Calculated properties

ordered BeAl₀.₅Ga₁.₅O₄ (#6) was studied in GGA-PBE, where its D_calc equals 3.988 g/cm3, its average nearest-neighbor distance ⟨d_NN⟩ equals 1.738 angstrom, its lattice parameter a equals 7.760 angstrom, its lattice constant b equals 3.017 angstrom, its length of lattice vector c equals 7.785 angstrom and its lattice parameter β (conventional cell) equals 119.2 deg.
ordered Al₀.₇₅In₀.₂₅Sb₀.₅As₀.₅ (#35) was studied in GGA-PBE, where its B_0 equals 53 GPa.